Calculated properties

With r2SCAN with HSE06 band edges, we obtain for substitutional rhenium on the aluminum site in Ga3AlP4 (P-43m, #215) (ordered phase of the alloy) an E_ZPL (electron capture, initial charge +1) of 1.73 eV, a reorganization energy for electron capture by the q = +1 defect of 0.10 eV and a spectral width of the emission at T = 300 K (e⁻ capture, initial q = +1) of 0.17 eV. With optB88-vdW//rev-vdW-DF2, we obtain for CO loss from adsorbed Rh(hfac)(CO)2, Rh(hfac)(CO)2* → Rh(hfac)(CO)* + CO*, on Rh(111) at an Al precoverage of 11.4 nm⁻² (1.57 nm² cell, hfac: hexafluoroacetylacetonate) (remark: the same calculation in rev-vdW-DF2 missed its lab check on clean surfaces' barriers; the layer has a lower arrangement that the search missed; the surface itself rearranges; the search may have missed a lower arrangement of the layer) a transition-state level on the energy profile, with the gas-phase reactant as zero of -5.01 eV. With binary-encounter-Bethe (BEB) theory on G0W0 levels//ωB97X-D3(BJ), we obtain for gaseous InCl3(OMe2) (name: trichloro(dimethyl ether)indium) (remark: this method missed its lab check) a total electron-impact ionization cross section at the peak of 21.5 Å². Calculations on P42/nmc-phase HfO2 whose cation sites are 6.25% Tm and whose O sites are 1.56% vacant, the vacancies compensating the dopant (unstressed, disorder represented by a single Hf30Tm2O63 quasirandom cell) with DFT-PBEsol (remark: the same calculation in r2SCAN+rVV10 missed its lab check; linear only in small fields; functionals disagree widely) yield an average clamped static dielectric constant of 59.1, a lowest eigenvalue of the clamped static dielectric tensor of 21.0, an intermediate principal clamped static permittivity ε^S of 76.5 and a largest principal static ε_r at constant strain of 79.8. Calculations on an O atom (bonded to 1 In and 3 Ga; to 3 Ga without the defect; 3.33 Å from the defect) at an O vacancy (charge 0; the missing O was bonded to 1 In, 1 Ga and 2 Zn; nearest metals Zn at 1.7 Å, In at 1.7 Å, Zn at 1.8 Å, Ga at 2.4 Å and Ga at 3.6 Å) in amorphous In-Ga-Zn oxide (In:Ga:Zn = 1:4:1) with HSE06 on r2SCAN geometries (remark: such values missed their lab check; a learned potential made the glass) yield a ¹⁷O NMR quadrupolar coupling parameter C_Q of 3.32 MHz. With RPBE//rev-vdW-DF2, we obtain for AlH(dmap) adsorbed on Al/Cu-terminated η2-CuAl(001) (axes b < c < a) (dmap: 1-dimethylamino-2-propoxide) (remark: the same calculation in rev-vdW-DF2 missed its lab check) a formation energy referenced to solid Al and gas-phase CH4, H2O, NH3 and H2 of 4.02 eV. With HSE06 ΔSCF on r2SCAN geometries, we obtain for a Zn atom (with a share of the trapped electrons; neighbours O at 1.97, 1.99 and 2.05 Å; nearest metal Ga at 2.34 Å; 2.59 Å from the defect) at interstitial H (charge -1; as a hydroxyl; nearest metals Zn at 2.5 Å, Zn at 2.6 Å, Zn at 3.0 Å, Ga at 3.0 Å and Zn at 3.2 Å) in amorphous gallium zinc oxide with an atomic Ga:Zn ratio of 1:1 (remark: not checked against measurements; a learned potential made the glass; metals trap two of the electrons; without the cell's charged background, about 0.2 eV higher per unit of positive charge) a Zn 2p chemical shift in binding energy, referenced to the average of all Zn sites in the defect-free film of -0.14 eV. Calculations on an O atom (in C3H7AlO; bonded to C and Al) of the adsorbed product of the step O-H* + O-AlMe(OiPr)* → (O)2Al(OiPr)* + CH4 (earlier: AlMe2(OiPr) monomer binds at O-H and loses Me as CH4) on hydroxylated h-La2O3(0001) with 10.0 OH nm⁻² (surface coverage 0.83 nm⁻²) with HSE06 ΔSCF on r2SCAN+rVV10 geometries (remark: its lab check passed, but had no case like this; one of several forms of this termination; the surface is metastable, as it has a lower form; the substrate's O line converged slowly; the product may have lower forms; a little less sure, as it converged slowly) yield an O 1s core-level shift with respect to the substrate line of 2.94 eV. With r2SCAN ΔSCF on HSE06 geometries, we obtain for an O atom (bonded to 1 H at 0.97 Å, 1 Ga at 1.86 Å and 1 In at 2.35 Å; bonded to the added H; 6.3 Å into the amorphous InGaZnO4 from the interface) at C on O's site with added H (charge +5; 5.2 Å into the amorphous InGaZnO4 from the interface) in a stack of amorphous SiO2 on amorphous InGaZnO4 (remark: atoms' shifts narrowly missed their lab check; one small model of the interface; includes a wider rearrangement of the stack; an unsure alignment; atoms move off their sites) an E_B − ⟨E_B⟩ for O 1s (average taken inside the amorphous InGaZnO4 without the defect) of 1.58 eV. Calculations on a Ga atom (bonded to 4 O; 3.23 Å from the defect) at an O vacancy with one H 3.6 Å away (charge -1; as H on metal; the missing O was bonded to 2 Ga and 1 Zn; the metals nearest to the vacant site are Ga at 1.5 Å, Ga at 1.6 Å, Zn at 2.1 Å, Ga at 3.2 Å and Ga at 3.2 Å) in amorphous gallium zinc oxide with an atomic Ga:Zn ratio of 2:1 with LAK on r2SCAN geometries (remark: such values missed their lab check; a learned potential made the glass; metals trap two of the electrons; includes a lasting rearrangement of the glass) yield a ⁷¹Ga C_Q of 16.7 MHz. With r2SCAN ΔSCF on r2SCAN+rVV10 geometries, we obtain for an O atom (in C4H12NO3Si; bonded to 2 O) of the adsorbed product of the step O-SiH2(NEt2)* + O3 → O-SiH(NEt2)(OOOH)* (earlier: SiH2(NEt2)2 binds at O-H and loses NEt2 as HNEt2) on α-cristobalite SiO2(101) slab with single (Q3) silanols at a coverage of 4.9 nm⁻² (surface coverage 0.61 nm⁻²) (remark: not checked against measurements; the product may have lower forms) an initial-state part of the O 1s shift (relative to O bonded to 2 O in gaseous O3) of -4.07 eV. With rev-vdW-DF2 on r2SCAN+rVV10 geometries, we obtain for one Kr atom in Nb2O5 (amorphous) (remark: not checked against measurements; a learned potential made the glass) a solution energy at the most stable site (relative to the free gas, negative if bound, median of 5 cells) of 0.40 eV. Calculations on the recoil ejection of F from the surface of monoclinic HfO2(-111), bare before 1.5 nm⁻² of HF was added (outward normal impulse on the fluorine atom, bound to 1 surface hafnium atom and recessed 0.07 Å from the highest atom, 1.31 nm² simulation cell at 0 K) with HSE06 on r2SCAN geometries (remark: not checked against measurements) yield a ΔE for removal of neutral F to infinity (all atoms frozen) of 7.07 eV. With harmonic transition-state theory on RPBE//rev-vdW-DF2, we obtain for elimination of one N(CH3)2 ligand from surface-bound Al(N(CH3)2)2(ethylcyclopentadienyl), leaving Al(N(CH3)2)(ethylcyclopentadienyl)* and N(CH3)2* on the Al-terminated (10-11) face of Ni2Al3 (remark: an adsorbate's ring lies on the surface, and has nearly left its metal; the barrier may be far too high, as the path may not begin at the reactant's lowest pose) a log10 of the forward rate constant in s⁻¹ at 200 °C of 5.5, a log10 of the forward rate constant in s⁻¹ at 300 °C of 7.0 and a log10 of the forward rate constant in s⁻¹ at 400 °C of 8.0. With harmonic transition-state theory on optB88-vdW//rev-vdW-DF2, we obtain for iodine transfer to the surface (SiH2I2* → SiH2I* + I*) on tetragonal MoSi2(112) with Si termination and an initial I adatom density of 5.6 nm⁻² (slab cell with a surface area of 1.24 nm²) (remark: the same calculation in rev-vdW-DF2 missed its lab check on clean surfaces' barriers; the surface itself rearranges; the barrier may be far too high, as the path may not begin at the reactant's lowest pose; the layer rearranges into a higher form than its reference, and a lower one may exist; the search may have missed a lower arrangement of the layer) a log10 of the forward rate constant in s⁻¹ at 200 °C of -2.2, a log10 of the forward rate constant in s⁻¹ at 300 °C of 0.4 and a log10 of the forward rate constant in s⁻¹ at 400 °C of 2.1. With ωB97M-V//ωB97X-D3(BJ), we obtain for the gas-phase protolysis Pt(acac)2 + (CH3)3CNH2 → Pt((CH3)3CNH)(acac) + Hacac (Hacac: acetylacetone (enol), acac: acetylacetonate) (remark: this method missed its lab check on transition metals' reaction enthalpies) an enthalpy change of the reaction at 298 K of 150.4 kJ/mol, a reaction Gibbs energy Δ_rG at 100 °C and 1 bar of 137.6 kJ/mol, a reaction Gibbs energy Δ_rG at 200 °C and 1 bar of 134.6 kJ/mol, a reaction Gibbs energy Δ_rG at 300 °C and 1 bar of 131.6 kJ/mol and a reaction Gibbs energy Δ_rG at 400 °C and 1 bar of 128.7 kJ/mol. With DD-PBE0 on HSE06 geometries, we obtain for substitutional boron on the aluminum site neighboring substitutional germanium on the aluminum site in w-aluminum nitride (charge 0, spin 1/2, about C1 symmetry, nucleus: Al with 4 N at 1.88 to 1.90 Å, 6.12 Å from the atom with the most spin) (remark: this charge is never the stable one) a ²⁷Al nuclear quadrupole coupling constant (NQCC) of 2.18 MHz and a net spin within the atom's Voronoi cell of 0.012 electrons. With transition-state theory on RPBE with PBEsol's prefactor, we obtain for a single Fe atom adsorbed at the B step edge (triangular microfacet) of Pd(111) (remark: the same calculation in r2SCAN+rVV10 missed its lab check on barriers; the adatom is metastable, as it's lower once it enters or rearranges the surface; the slab's magnetism may be an artefact; only a scale, as the barrier is under 3 kT) a single-path rate of terrace migration by hopping at 250 °C of 2.2e+11 s⁻¹ and a single-path rate of terrace migration by hopping at 400 °C of 4e+11 s⁻¹. Calculations on the gas-phase ligand-exchange reaction MoHCl4 + SiH4 → MoH2Cl3 + SiH3Cl with transition-state theory with Eckart tunneling on r2SCAN-D4//ωB97X-D3(BJ) (ωB97X-V for some structures) (remark: not checked against measurements) yield a decadic logarithm of the reaction rate constant in cm³ per molecule per second at 100 °C in the high-pressure limit of -20.6, a decadic logarithm of the reaction rate constant in cm³ per molecule per second at 200 °C in the high-pressure limit of -19.2, a decadic logarithm of the reaction rate constant in cm³ per molecule per second at 300 °C in the high-pressure limit of -18.2 and a decadic logarithm of the reaction rate constant in cm³ per molecule per second at 400 °C in the high-pressure limit of -17.4. Calculations on an In atom (bonded to 6 O; 2.86 Å from the defect) at interstitial H (charge -1; as a hydroxyl; nearest metals Ga at 2.4 Å, In at 2.5 Å, In at 2.6 Å, In at 2.6 Å and In at 2.9 Å) in amorphous indium gallium oxide with an atomic In:Ga ratio of 2:1 with DFT (r2SCAN) (remark: such values missed their lab check, which had only other elements; a learned potential made the glass; it may ionize in a larger cell; metals trap two of the electrons, and in HSE06 such forms are almost never as stable as charge +1) yield an indium-115 quadrupolar coupling C_Q of 197 MHz and an EFG tensor asymmetry of 0.35. Calculations on an O atom (bonded to 2 In and 1 Ga; 2.99 Å from the defect) at an O vacancy holding one H (charge +1; as H on metal; the missing O was bonded to 1 In and 2 Ga; nearest metals Ga at 1.6 Å, Ga at 2.8 Å, In at 2.8 Å, In at 2.9 Å and Zn at 3.2 Å) in amorphous In-Ga-Zn-O (In:Ga:Zn = 1:2:1) with DFT (r2SCAN) (remark: such values missed their lab check; a learned potential made the glass) yield a ¹⁷O NMR quadrupolar coupling parameter C_Q of 3.41 MHz and an EFG tensor asymmetry of 0.14. With hybrid DFT (HSE06), we obtain for substitutional gallium on the zirconium site neighboring substitutional nitrogen on the oxygen site in m-zirconium dioxide (charge -1, spin 1/2, on the O site with 3 Zr at a mean 2.09 Å, about C1 symmetry, nucleus: Zr with 6 O at 2.05 to 2.30 Å and 1 N at 2.21 Å, 2.21 Å from the atom with the most spin) (remark: this charge is never the stable one) a ⁹¹Zr nuclear quadrupole coupling constant (NQCC) of -24.8 MHz, an asymmetry parameter of the electric-field-gradient (EFG) tensor of 0.70, a net spin within the atom's Voronoi cell of -0.008 electrons, a PAW-sphere s spin population of the atom of -0.003 electrons, an integrated d spin density inside the atomic PAW sphere of -0.009 electrons and a f-orbital spin population in the atom's PAW sphere of 0.001 electrons. With DFT (r2SCAN), we obtain for Al on In's site next to N on O's site in bixbyite In2O3 (Ia-3) (charge 0, C1 symmetry, local vibrational mode: the 2nd highest of 3, in a phonon gap) (remark: its lab check passed, but had no case like this) a ν_harm(¹⁵N) − ν_harm(¹⁴N) for isotopic substitution of the defect N of -1.0 cm-1. With r2SCAN+rVV10, we obtain for the reaction Ge-O + CH3OH → Ge-OCH3 + H-O of one molecule with one Ge-O bond in GeO2 (amorphous) (on average for 3 bonds taken as representative) (remark: barely checked against measurements; a learned potential made the glass; probably about 0.2 eV too low, to judge by coupled cluster on molecules; at some sites the attacked bond doesn't fully break; at some sites a higher saddle may lie on the way) an E_TS (vs. free gas + empty glass) of 0.79 eV. With DFT-PBEsol, we obtain for Hf0.5Zr0.5O2:Sn (Pca2₁, Sn on 6.25% of cation sites) ((111) film with ε_xx = ε_yy = +2% in the film plane, one Hf15Zr15Sn2O64 SQS supercell, homogeneous reversal, former spacer layers carrying the polarization afterwards and former polar layers acting as spacers) (remark: not checked against measurements; another path to the same state is lower) an energy barrier for polarization reversal of 51.5 meV per formula unit. Calculations on substitutional aluminum on the zinc site neighboring substitutional copper on the zinc site in wurtzite zinc oxide (charge +1, spin 1/2, about Cs symmetry, nucleus: Cu with 4 O at 1.92 to 2.18 Å, part of the defect and with the most spin) with DD-PBE0 on HSE06 geometries (remark: not checked against measurements) yield a nuclear quadrupole coupling constant e²qQ/h of ⁶³Cu of 124 MHz. Calculations on near-interfacial nitrogen vacancy in the Al2SiO5/GaN(0001) system (interface 2: N-polar GaN(000-1) against Al2SiO5, site 3.5 Å into GaN with 4 Ga neighbours) with hybrid DFT (HSE06) (remark: one site in one model; a metastable level; not converged with the cell's size; an unsure charge correction; this method missed its lab check) yield a thermodynamic charge transition level ε(+3/+2) referenced to the GaN valence band maximum of 1.41 eV, a thermodynamic transition level (+3/+2), energy below the conduction band edge of GaN of 1.80 eV, a (+3/+2) charge transition level above the VBM of amorphous Al2SiO5 of 2.36 eV, a trap level (+3/+2) below E_C of a-Al2SiO5 of 3.35 eV, a thermodynamic charge transition level ε(+2/+1) referenced to the GaN valence band maximum of 1.12 eV and a thermodynamic transition level (+2/+1), energy below the conduction band edge of GaN of 2.09 eV. Calculations on interstitial He in Mo3Al (Pm-3n) (another low site, He next to 3 Mo and 1 Al, 1.68 Å from the nearest ideal Al site) with r2SCAN+rVV10 on rescaled r2SCAN geometries (remark: not checked against measurements) yield an energy above the r2SCAN ground-state configuration (He coordinated by 3 Mo and 2 Al, ZPE not included) of 0.17 eV. With DD-PBE0 on HSE06 geometries, we obtain for substitutional cadmium on the gallium site neighboring substitutional oxygen on the phosphorus site in zinc blende gallium phosphide (charge -1, spin 1/2, about C3v symmetry, nucleus: Ga with 4 P at 2.36 to 2.38 Å, 4.0 Å from the atom with the most spin, mean of 6 alike) (remark: this charge is never the stable one; probably depends on the cell's size) a net spin within the atom's Voronoi cell of 0.016 electrons. Calculations on zinc blende AlN co-doped with 16.7% Ga and 16.7% Y on the cation sites (unstressed, disorder represented by a single Al32Ga8Y8N48 quasirandom cell) with r2SCAN+rVV10 yield an effective coordination number (ECN) of Al of 4.0, an average bond length l_av of Al of 1.907 Å, an effective coordination number (ECN) of Y of 4.0, an average bond length l_av of Y of 2.208 Å, an effective coordination number (ECN) of Ga of 4.0 and an average bond length l_av of Ga of 1.967 Å. With LAK on r2SCAN geometries, we obtain for an O atom (bonded to 3 Ga; 3.30 Å from the defect) at an O vacancy (charge +2; the missing O was bonded to 1 In and 2 Ga; nearest metals Ga at 2.2 Å, Ga at 2.4 Å, Ga at 2.8 Å, Ga at 2.8 Å and In at 2.9 Å) in amorphous indium gallium oxide with an atomic In:Ga ratio of 1:5 (remark: such values missed their lab check; a learned potential made the glass) a ¹⁷O NMR quadrupolar coupling parameter C_Q of 3.94 MHz. With r2SCAN molecular dynamics, we obtain for the recoil ejection of H from the surface of Si(111) with an on-top H monolayer (one per top Si) plus an additional 3.5 HCl per nm² (single trajectory, H bonded to 1 surface Si atom and 0.20 Å lower than the highest atom, given 4.468 eV of kinetic energy along the outward normal, 1.15 nm² supercell, T = 0 K) a backward pull on the H atom 1.88 fs into the trajectory of 2.23 eV/Å, a backward pull on the H atom 4.04 fs into the trajectory of 2.77 eV/Å, a backward pull on the H atom 6.77 fs into the trajectory of 1.80 eV/Å, a backward pull on the H atom 10.32 fs into the trajectory of 0.88 eV/Å and a backward pull on the H atom 16.21 fs into the trajectory of 0.33 eV/Å.